Calculated properties

[PBE0@PBE] Mg6SeTe5(10-10) surface in P-3m1, 7.1 Å film: IP = 5.1 eV